{"compound": "NiSi", "space_group": "Pnma, orthorhombic", "system": "stoichiometric compound", "method": "r²SCAN + transition-state theory with r²SCAN vibrations", "remark": "this method missed its lab check on diffusion in compounds; a lower path may exist", "diffusion activation energy Q in the b direction at 300 °C for net transport of entire formula units (not tracer diffusion) [eV]": 3.35, "log10 Db of whole formula units (Db in cm²/s, net transport along b, not tracer) at 100 °C": -44.6, "log10 Db of whole formula units (Db in cm²/s, net transport along b, not tracer) at 300 °C": -28.8, "log10 Db of whole formula units (Db in cm²/s, net transport along b, not tracer) at 400 °C": -24.4, "frequency factor of the diffusion coefficient for net transport of entire formula units in the b direction (not tracer diffusion) [cm²/s]": 5, "pressure-derived activation volume Va of the formula-unit mass-transport diffusivity (non-tracer), along [010] [atomic volumes]": 0.77}
{"compound": "RhSi", "space_group": "Pnma, orthorhombic", "system": "0.2 at% Si above stoichiometry", "method": "RPBE + transition-state theory with r²SCAN vibrations", "remark": "the same calculation in r2SCAN missed its lab check on diffusion in compounds; a lower path may exist", "Ea of the formula-unit net-transport diffusivity (not tracer) at 300 °C, ∥ c [eV]": 2.72, "base-10 logarithm of the formula-unit diffusion coefficient for net, non-tracer transport parallel to c, in cm²/s, at 100 °C": -41.4, "base-10 logarithm of the formula-unit diffusion coefficient for net, non-tracer transport parallel to c, in cm²/s, at 300 °C": -28.6, "base-10 logarithm of the formula-unit diffusion coefficient for net, non-tracer transport parallel to c, in cm²/s, at 400 °C": -25.1}
{"compound": "Al₃Ta", "space_group": "I4/mmm, tetragonal", "system": "Al-rich by 0.2 at.%, D0_22 phase", "method": "r²SCAN + transition-state theory with r²SCAN vibrations", "remark": "this method missed its lab check on diffusion in compounds; a lower path may exist", "Ea of the formula-unit net-transport diffusivity (not tracer) at 300 °C, ∥ c [eV]": 5.69, "base-10 logarithm of the formula-unit diffusion coefficient for net, non-tracer transport parallel to c, in cm²/s, at 100 °C": -76.3, "base-10 logarithm of the formula-unit diffusion coefficient for net, non-tracer transport parallel to c, in cm²/s, at 300 °C": -49.5, "base-10 logarithm of the formula-unit diffusion coefficient for net, non-tracer transport parallel to c, in cm²/s, at 400 °C": -42.1, "pre-exponential factor of the net-transport (non-tracer) diffusion coefficient of whole formula units along the c axis [cm²/s]": 4, "activation volume of the effective mass-transport diffusion coefficient of complete formula units, non-tracer, ∥ c [atomic volumes]": 1.38}
{"compound": "Al₃Y", "space_group": "P6₃/mmc, hexagonal", "system": "stoichiometric compound", "method": "RPBE + transition-state theory with r²SCAN vibrations", "remark": "the same calculation in r2SCAN missed its lab check on diffusion in compounds; a lower path may exist", "Arrhenius activation energy of the basal-plane mass-transport diffusion coefficient of complete formula units (not a tracer coefficient) at 300 °C [eV]": 4.89, "lg(D⊥c/(cm²/s)) for net, non-tracer transport of complete formula units, T = 100 °C": -63.1, "lg(D⊥c/(cm²/s)) for net, non-tracer transport of complete formula units, T = 300 °C": -40.1, "lg(D⊥c/(cm²/s)) for net, non-tracer transport of complete formula units, T = 400 °C": -33.7}
{"compound": "Al₃Ti", "space_group": "I4/mmm, tetragonal", "system": "Ti-rich by 0.2 at.%, D0_22 phase", "method": "RPBE + transition-state theory with r²SCAN vibrations", "remark": "the same calculation in r2SCAN missed its lab check on diffusion in compounds", "Arrhenius activation energy of the basal-plane mass-transport diffusion coefficient of complete formula units (not a tracer coefficient) at 300 °C [eV]": 2.79, "lg(D⊥c/(cm²/s)) for net, non-tracer transport of complete formula units, T = 100 °C": -40.4, "lg(D⊥c/(cm²/s)) for net, non-tracer transport of complete formula units, T = 300 °C": -27.2, "lg(D⊥c/(cm²/s)) for net, non-tracer transport of complete formula units, T = 400 °C": -23.6}
{"compound": "Pt2Al3", "space_group": "P-3m1", "system": "0.2 at.% excess Pt", "method": "RPBE + transition-state theory with r²SCAN vibrations", "remark": "the same calculation in r2SCAN missed its lab check on diffusion in compounds; a lower path may exist", "Ea of the formula-unit net-transport diffusivity (not tracer) at 300 °C, ∥ c [eV]": 1.70, "base-10 logarithm of the formula-unit diffusion coefficient for net, non-tracer transport parallel to c, in cm²/s, at 100 °C": -29.8, "base-10 logarithm of the formula-unit diffusion coefficient for net, non-tracer transport parallel to c, in cm²/s, at 300 °C": -21.8, "base-10 logarithm of the formula-unit diffusion coefficient for net, non-tracer transport parallel to c, in cm²/s, at 400 °C": -19.6}
{"compound": "PdSi", "space_group": "Pnma, orthorhombic", "system": "0.2 at% Si above stoichiometry", "method": "PBEsol + transition-state theory with r²SCAN vibrations", "remark": "the same calculation in r2SCAN missed its lab check on diffusion in compounds; a lower path may exist", "Ea of the formula-unit net-transport diffusivity (not tracer) at 300 °C, ∥ c [eV]": 2.32, "base-10 logarithm of the formula-unit diffusion coefficient for net, non-tracer transport parallel to c, in cm²/s, at 100 °C": -34.9, "base-10 logarithm of the formula-unit diffusion coefficient for net, non-tracer transport parallel to c, in cm²/s, at 300 °C": -23.4, "base-10 logarithm of the formula-unit diffusion coefficient for net, non-tracer transport parallel to c, in cm²/s, at 400 °C": -20.4}
{"compound": "SiZr", "space_group": "Cmcm, orthorhombic", "system": "stoichiometric compound", "method": "PBEsol + transition-state theory with r²SCAN vibrations", "remark": "the same calculation in r2SCAN missed its lab check on diffusion in compounds; a lower path may exist", "local Arrhenius slope −kB ∂ln D/∂(1/T) at 300 °C for net-transport, non-tracer D of whole formula units along a [eV]": 5.84, "log10 of the mass-transport (not tracer) diffusion coefficient of whole formula units in cm²/s at 100 °C along the a axis": -78.7, "log10 of the mass-transport (not tracer) diffusion coefficient of whole formula units in cm²/s at 300 °C along the a axis": -51.1, "log10 of the mass-transport (not tracer) diffusion coefficient of whole formula units in cm²/s at 400 °C along the a axis": -43.5}
{"compound": "Al₂Pt", "space_group": "Fm-3m, cubic", "system": "0.2 at% Pt above stoichiometry", "method": "r²SCAN + transition-state theory with r²SCAN vibrations", "remark": "this method missed its lab check on diffusion in compounds; a lower path may exist", "activation energy for net-transport (non-tracer) diffusion of whole formula units at 300 °C [eV]": 2.58, "log10 D of whole formula units (D in cm²/s, net transport, not tracer) at 100 °C": -37.6, "log10 D of whole formula units (D in cm²/s, net transport, not tracer) at 300 °C": -25.4, "log10 D of whole formula units (D in cm²/s, net transport, not tracer) at 400 °C": -22.1, "D0(formula unit), net transport, not tracer [cm²/s]": 0.002, "activation volume for net-transport (non-tracer) diffusion of whole formula units [atomic volumes]": 0.42}
{"compound": "AlRh", "space_group": "Pm-3m, cubic", "system": "0.2 at% Al above stoichiometry", "method": "r²SCAN + transition-state theory with r²SCAN vibrations", "remark": "this method missed its lab check on diffusion in compounds; a lower path may exist", "activation energy for net-transport (non-tracer) diffusion of whole formula units at 300 °C [eV]": 3.89, "log10 D of whole formula units (D in cm²/s, net transport, not tracer) at 100 °C": -53.7, "log10 D of whole formula units (D in cm²/s, net transport, not tracer) at 300 °C": -35.3, "log10 D of whole formula units (D in cm²/s, net transport, not tracer) at 400 °C": -30.3, "D0(formula unit), net transport, not tracer [cm²/s]": 0.07, "activation volume for net-transport (non-tracer) diffusion of whole formula units [atomic volumes]": 1.70}
{"compound": "Re2Al", "space_group": "I4/mmm", "system": "0.2 at.% excess Al", "method": "PBEsol + transition-state theory with an assumed prefactor", "remark": "the same calculation in r2SCAN missed its lab check on diffusion in compounds; the path's top is no true saddle, so the barrier is a little low; a lower path may exist", "Arrhenius activation energy of the basal-plane mass-transport diffusion coefficient of complete formula units (not a tracer coefficient) at 300 °C [eV]": 4.31, "lg(D⊥c/(cm²/s)) for net, non-tracer transport of complete formula units, T = 100 °C": -60.3, "lg(D⊥c/(cm²/s)) for net, non-tracer transport of complete formula units, T = 300 °C": -40.0, "lg(D⊥c/(cm²/s)) for net, non-tracer transport of complete formula units, T = 400 °C": -34.3}
{"compound": "Al2Ti", "space_group": "Cmmm", "system": "0.2 at.% excess Ti, with the a axis shorter than b", "method": "RPBE + transition-state theory with r²SCAN vibrations", "remark": "the same calculation in r2SCAN missed its lab check on diffusion in compounds; a lower path may exist", "local Arrhenius slope −kB ∂ln D/∂(1/T) at 300 °C for net-transport, non-tracer D of whole formula units along a [eV]": 2.26, "log10 of the mass-transport (not tracer) diffusion coefficient of whole formula units in cm²/s at 100 °C along the a axis": -34.6, "log10 of the mass-transport (not tracer) diffusion coefficient of whole formula units in cm²/s at 300 °C along the a axis": -23.8, "log10 of the mass-transport (not tracer) diffusion coefficient of whole formula units in cm²/s at 400 °C along the a axis": -20.9}
{"compound": "YSi", "space_group": "Cmcm", "system": "0.2 at.% excess Si", "method": "PBEsol + transition-state theory with r²SCAN vibrations", "remark": "the same calculation in r2SCAN missed its lab check on diffusion in compounds; a lower path may exist", "Ea of the formula-unit net-transport diffusivity (not tracer) at 300 °C, ∥ c [eV]": 2.35, "base-10 logarithm of the formula-unit diffusion coefficient for net, non-tracer transport parallel to c, in cm²/s, at 100 °C": -37.0, "base-10 logarithm of the formula-unit diffusion coefficient for net, non-tracer transport parallel to c, in cm²/s, at 300 °C": -25.9, "base-10 logarithm of the formula-unit diffusion coefficient for net, non-tracer transport parallel to c, in cm²/s, at 400 °C": -22.8}
{"compound": "Ru₂Si", "space_group": "Pnma, orthorhombic", "system": "0.2 at% Si above stoichiometry", "method": "PBEsol + transition-state theory with r²SCAN vibrations", "remark": "the same calculation in r2SCAN missed its lab check on diffusion in compounds; a lower path may exist", "diffusion activation energy Q in the b direction at 300 °C for net transport of entire formula units (not tracer diffusion) [eV]": 2.82, "log10 Db of whole formula units (Db in cm²/s, net transport along b, not tracer) at 100 °C": -41.6, "log10 Db of whole formula units (Db in cm²/s, net transport along b, not tracer) at 300 °C": -28.0, "log10 Db of whole formula units (Db in cm²/s, net transport along b, not tracer) at 400 °C": -24.4}
{"compound": "HfAl", "space_group": "Cmcm", "system": "0.2 at.% excess Hf", "method": "PBEsol + transition-state theory with r²SCAN vibrations", "remark": "the same calculation in r2SCAN missed its lab check on diffusion in compounds; a lower path may exist", "local Arrhenius slope −kB ∂ln D/∂(1/T) at 300 °C for net-transport, non-tracer D of whole formula units along a [eV]": 3.22, "log10 of the mass-transport (not tracer) diffusion coefficient of whole formula units in cm²/s at 100 °C along the a axis": -46.0, "log10 of the mass-transport (not tracer) diffusion coefficient of whole formula units in cm²/s at 300 °C along the a axis": -30.8, "log10 of the mass-transport (not tracer) diffusion coefficient of whole formula units in cm²/s at 400 °C along the a axis": -26.6}
{"compound": "AlMo₃", "space_group": "Pm-3n, cubic", "system": "0.2 at% Mo above stoichiometry", "method": "PBEsol + transition-state theory with r²SCAN vibrations", "remark": "the same calculation in r2SCAN missed its lab check on diffusion in compounds; a lower path may exist", "activation energy for net-transport (non-tracer) diffusion of whole formula units at 300 °C [eV]": 5.94, "log10 D of whole formula units (D in cm²/s, net transport, not tracer) at 100 °C": -81.0, "log10 D of whole formula units (D in cm²/s, net transport, not tracer) at 300 °C": -53.2, "log10 D of whole formula units (D in cm²/s, net transport, not tracer) at 400 °C": -45.4}
{"compound": "Al₃Zr", "space_group": "I4/mmm, tetragonal", "system": "off-stoichiometric, +0.2 at.% Zr, Strukturbericht D0_23", "method": "PBEsol + transition-state theory with r²SCAN vibrations", "remark": "the same calculation in r2SCAN missed its lab check on diffusion in compounds; a lower path may exist", "Arrhenius activation energy of the basal-plane mass-transport diffusion coefficient of complete formula units (not a tracer coefficient) at 300 °C [eV]": 2.33, "lg(D⊥c/(cm²/s)) for net, non-tracer transport of complete formula units, T = 100 °C": -35.6, "lg(D⊥c/(cm²/s)) for net, non-tracer transport of complete formula units, T = 300 °C": -24.6, "lg(D⊥c/(cm²/s)) for net, non-tracer transport of complete formula units, T = 400 °C": -21.6}
{"compound": "NbSi₂", "space_group": "P6₂22, hexagonal", "system": "stoichiometric compound", "method": "PBEsol + transition-state theory with r²SCAN vibrations", "remark": "the same calculation in r2SCAN missed its lab check on diffusion in compounds; a lower path may exist", "Ea of the formula-unit net-transport diffusivity (not tracer) at 300 °C, ∥ c [eV]": 6.05, "base-10 logarithm of the formula-unit diffusion coefficient for net, non-tracer transport parallel to c, in cm²/s, at 100 °C": -81.0, "base-10 logarithm of the formula-unit diffusion coefficient for net, non-tracer transport parallel to c, in cm²/s, at 300 °C": -52.5, "base-10 logarithm of the formula-unit diffusion coefficient for net, non-tracer transport parallel to c, in cm²/s, at 400 °C": -44.6}
{"compound": "Ni₂Si", "space_group": "Pnma, orthorhombic", "system": "0.2 at% Si above stoichiometry", "method": "r²SCAN + transition-state theory with r²SCAN vibrations", "remark": "this method missed its lab check on diffusion in compounds; a lower path may exist", "diffusion activation energy Q in the b direction at 300 °C for net transport of entire formula units (not tracer diffusion) [eV]": 1.02, "log10 Db of whole formula units (Db in cm²/s, net transport along b, not tracer) at 100 °C": -22.1, "log10 Db of whole formula units (Db in cm²/s, net transport along b, not tracer) at 300 °C": -16.7, "log10 Db of whole formula units (Db in cm²/s, net transport along b, not tracer) at 400 °C": -15.4, "frequency factor of the diffusion coefficient for net transport of entire formula units in the b direction (not tracer diffusion) [cm²/s]": 2e-08, "pressure-derived activation volume Va of the formula-unit mass-transport diffusivity (non-tracer), along [010] [atomic volumes]": -0.82}
{"compound": "Al3Lu", "space_group": "Pm-3m", "system": "0.2 at.% excess Al", "method": "PBEsol + transition-state theory with r²SCAN vibrations", "remark": "the same calculation in r2SCAN missed its lab check on diffusion in compounds; a lower path may exist", "activation energy for net-transport (non-tracer) diffusion of whole formula units at 300 °C [eV]": 3.50, "log10 D of whole formula units (D in cm²/s, net transport, not tracer) at 100 °C": -48.2, "log10 D of whole formula units (D in cm²/s, net transport, not tracer) at 300 °C": -31.8, "log10 D of whole formula units (D in cm²/s, net transport, not tracer) at 400 °C": -27.2}
{"compound": "AlZr", "space_group": "Cmcm, orthorhombic", "system": "stoichiometric compound", "method": "r²SCAN + transition-state theory with r²SCAN vibrations", "remark": "this method missed its lab check on diffusion in compounds; a lower path may exist", "diffusion activation energy Q in the b direction at 300 °C for net transport of entire formula units (not tracer diffusion) [eV]": 4.90, "log10 Db of whole formula units (Db in cm²/s, net transport along b, not tracer) at 100 °C": -66.0, "log10 Db of whole formula units (Db in cm²/s, net transport along b, not tracer) at 300 °C": -42.9, "log10 Db of whole formula units (Db in cm²/s, net transport along b, not tracer) at 400 °C": -36.5, "frequency factor of the diffusion coefficient for net transport of entire formula units in the b direction (not tracer diffusion) [cm²/s]": 2, "pressure-derived activation volume Va of the formula-unit mass-transport diffusivity (non-tracer), along [010] [atomic volumes]": 0.13}
{"compound": "HfSi₂", "space_group": "Cmcm, orthorhombic", "system": "stoichiometric compound", "method": "r²SCAN + transition-state theory with r²SCAN vibrations", "remark": "this method missed its lab check on diffusion in compounds; a lower path may exist", "diffusion activation energy Q in the b direction at 300 °C for net transport of entire formula units (not tracer diffusion) [eV]": 6.27, "log10 Db of whole formula units (Db in cm²/s, net transport along b, not tracer) at 100 °C": -83.5, "log10 Db of whole formula units (Db in cm²/s, net transport along b, not tracer) at 300 °C": -54.0, "log10 Db of whole formula units (Db in cm²/s, net transport along b, not tracer) at 400 °C": -45.8, "frequency factor of the diffusion coefficient for net transport of entire formula units in the b direction (not tracer diffusion) [cm²/s]": 10, "pressure-derived activation volume Va of the formula-unit mass-transport diffusivity (non-tracer), along [010] [atomic volumes]": 1.10}
{"compound": "Si₂Ti", "space_group": "Cmcm, orthorhombic", "system": "stoichiometric compound", "method": "RPBE + transition-state theory with r²SCAN vibrations", "remark": "the same calculation in r2SCAN missed its lab check on diffusion in compounds; leaves out a mechanism that could be faster; a lower path may exist", "Ea of the formula-unit net-transport diffusivity (not tracer) at 300 °C, ∥ c [eV]": 3.80, "base-10 logarithm of the formula-unit diffusion coefficient for net, non-tracer transport parallel to c, in cm²/s, at 100 °C": -50.1, "base-10 logarithm of the formula-unit diffusion coefficient for net, non-tracer transport parallel to c, in cm²/s, at 300 °C": -32.2, "base-10 logarithm of the formula-unit diffusion coefficient for net, non-tracer transport parallel to c, in cm²/s, at 400 °C": -27.2}
{"compound": "SiTi", "space_group": "Pnma, orthorhombic", "system": "0.2 at% Ti above stoichiometry", "method": "r²SCAN + transition-state theory with r²SCAN vibrations", "remark": "this method missed its lab check on diffusion in compounds; leaves out a mechanism that could be faster; a lower path may exist", "Ea of the formula-unit net-transport diffusivity (not tracer) at 300 °C, ∥ c [eV]": 3.60, "base-10 logarithm of the formula-unit diffusion coefficient for net, non-tracer transport parallel to c, in cm²/s, at 100 °C": -50.9, "base-10 logarithm of the formula-unit diffusion coefficient for net, non-tracer transport parallel to c, in cm²/s, at 300 °C": -33.9, "base-10 logarithm of the formula-unit diffusion coefficient for net, non-tracer transport parallel to c, in cm²/s, at 400 °C": -29.2, "pre-exponential factor of the net-transport (non-tracer) diffusion coefficient of whole formula units along the c axis [cm²/s]": 0.006, "activation volume of the effective mass-transport diffusion coefficient of complete formula units, non-tracer, ∥ c [atomic volumes]": 0.99}
{"compound": "Al₃Ni", "space_group": "Pnma, orthorhombic", "system": "0.2 at% Al above stoichiometry", "method": "PBEsol + transition-state theory with r²SCAN vibrations", "remark": "the same calculation in r2SCAN missed its lab check on diffusion in compounds; leaves out a mechanism that could be faster; a lower path may exist", "local Arrhenius slope −kB ∂ln D/∂(1/T) at 300 °C for net-transport, non-tracer D of whole formula units along a [eV]": 2.61, "log10 of the mass-transport (not tracer) diffusion coefficient of whole formula units in cm²/s at 100 °C along the a axis": -36.6, "log10 of the mass-transport (not tracer) diffusion coefficient of whole formula units in cm²/s at 300 °C along the a axis": -24.2, "log10 of the mass-transport (not tracer) diffusion coefficient of whole formula units in cm²/s at 400 °C along the a axis": -20.8}
{"compound": "Al₃V", "space_group": "I4/mmm, tetragonal", "system": "Al-rich by 0.2 at.%, D0_22 phase", "method": "RPBE + transition-state theory with r²SCAN vibrations", "remark": "the same calculation in r2SCAN missed its lab check on diffusion in compounds; uses lower magnetic states in which it wasn't relaxed; a lower path may exist", "Arrhenius activation energy of the basal-plane mass-transport diffusion coefficient of complete formula units (not a tracer coefficient) at 300 °C [eV]": 3.47, "lg(D⊥c/(cm²/s)) for net, non-tracer transport of complete formula units, T = 100 °C": -47.8, "lg(D⊥c/(cm²/s)) for net, non-tracer transport of complete formula units, T = 300 °C": -31.5, "lg(D⊥c/(cm²/s)) for net, non-tracer transport of complete formula units, T = 400 °C": -27.0}
{"compound": "Al4Ca", "space_group": "I4/mmm", "system": "0.2 at.% excess Ca", "method": "RPBE + transition-state theory with r²SCAN vibrations", "remark": "the same calculation in r2SCAN missed its lab check on diffusion in compounds; a lower path may exist", "Arrhenius activation energy of the basal-plane mass-transport diffusion coefficient of complete formula units (not a tracer coefficient) at 300 °C [eV]": 1.25, "lg(D⊥c/(cm²/s)) for net, non-tracer transport of complete formula units, T = 100 °C": -20.3, "lg(D⊥c/(cm²/s)) for net, non-tracer transport of complete formula units, T = 300 °C": -14.3, "lg(D⊥c/(cm²/s)) for net, non-tracer transport of complete formula units, T = 400 °C": -12.7}
{"compound": "Al₃Ni₂", "space_group": "P-3m1, trigonal", "system": "0.2 at% Ni above stoichiometry", "method": "r²SCAN + transition-state theory with r²SCAN vibrations", "remark": "this method missed its lab check on diffusion in compounds; leaves out a mechanism that could be faster; a lower path may exist", "Ea of the formula-unit net-transport diffusivity (not tracer) at 300 °C, ∥ c [eV]": 3.81, "base-10 logarithm of the formula-unit diffusion coefficient for net, non-tracer transport parallel to c, in cm²/s, at 100 °C": -53.0, "base-10 logarithm of the formula-unit diffusion coefficient for net, non-tracer transport parallel to c, in cm²/s, at 300 °C": -34.2, "base-10 logarithm of the formula-unit diffusion coefficient for net, non-tracer transport parallel to c, in cm²/s, at 400 °C": -29.3, "pre-exponential factor of the net-transport (non-tracer) diffusion coefficient of whole formula units along the c axis [cm²/s]": 0.2, "activation volume of the effective mass-transport diffusion coefficient of complete formula units, non-tracer, ∥ c [atomic volumes]": 1.09}
{"compound": "Ni₃Si", "space_group": "Pm-3m, cubic", "system": "0.2 at% Si above stoichiometry", "method": "RPBE + transition-state theory with r²SCAN vibrations", "remark": "the same calculation in r2SCAN missed its lab check on diffusion in compounds; uses lower magnetic states in which it wasn't relaxed", "activation energy for net-transport (non-tracer) diffusion of whole formula units at 300 °C [eV]": 1.98, "log10 D of whole formula units (D in cm²/s, net transport, not tracer) at 100 °C": -29.3, "log10 D of whole formula units (D in cm²/s, net transport, not tracer) at 300 °C": -19.9, "log10 D of whole formula units (D in cm²/s, net transport, not tracer) at 400 °C": -17.3}
{"compound": "AlAu", "space_group": "P2₁/m, monoclinic", "system": "0.2 at% Au above stoichiometry, axes chosen so that β = 92°", "method": "r²SCAN + transition-state theory with r²SCAN vibrations", "remark": "this method missed its lab check on diffusion in compounds; a lower path may exist", "Arrhenius activation energy at 300 °C of the net-transport (not tracer) diffusivity of whole formula units (across (001)) [eV]": 1.15, "log10 of the net-transport (not tracer) diffusivity of whole formula units in cm²/s at 100 °C (across (001))": -20.0, "log10 of the net-transport (not tracer) diffusivity of whole formula units in cm²/s at 300 °C (across (001))": -14.5, "log10 of the net-transport (not tracer) diffusivity of whole formula units in cm²/s at 400 °C (across (001))": -13.0, "net-transport D0 of whole formula units normal to (001) [cm²/s]": 4e-05, "activation volume of the net-transport (not tracer) diffusivity of whole formula units (across (001)) [atomic volumes]": 0.78}
{"compound": "Al₈Mo₃", "space_group": "C2/m, monoclinic", "system": "0.2 at% Mo above stoichiometry, axes chosen so that β = 101°", "method": "r²SCAN + transition-state theory with r²SCAN vibrations", "remark": "this method missed its lab check on diffusion in compounds; a lower path may exist", "diffusion activation energy Q in the b direction at 300 °C for net transport of entire formula units (not tracer diffusion) [eV]": 2.22, "log10 Db of whole formula units (Db in cm²/s, net transport along b, not tracer) at 100 °C": -35.0, "log10 Db of whole formula units (Db in cm²/s, net transport along b, not tracer) at 300 °C": -24.2, "log10 Db of whole formula units (Db in cm²/s, net transport along b, not tracer) at 400 °C": -21.3, "frequency factor of the diffusion coefficient for net transport of entire formula units in the b direction (not tracer diffusion) [cm²/s]": 2e-05, "pressure-derived activation volume Va of the formula-unit mass-transport diffusivity (non-tracer), along [010] [atomic volumes]": 0.62}
{"compound": "Mo₅Si₃", "space_group": "I4/mcm, tetragonal", "system": "0.2 at% Mo above stoichiometry", "method": "r²SCAN + transition-state theory with r²SCAN vibrations", "remark": "this method missed its lab check on diffusion in compounds; a lower path may exist", "Ea of the formula-unit net-transport diffusivity (not tracer) at 300 °C, ∥ c [eV]": 3.66, "base-10 logarithm of the formula-unit diffusion coefficient for net, non-tracer transport parallel to c, in cm²/s, at 100 °C": -49.4, "base-10 logarithm of the formula-unit diffusion coefficient for net, non-tracer transport parallel to c, in cm²/s, at 300 °C": -32.1, "base-10 logarithm of the formula-unit diffusion coefficient for net, non-tracer transport parallel to c, in cm²/s, at 400 °C": -27.3, "pre-exponential factor of the net-transport (non-tracer) diffusion coefficient of whole formula units along the c axis [cm²/s]": 1, "activation volume of the effective mass-transport diffusion coefficient of complete formula units, non-tracer, ∥ c [atomic volumes]": 0.60}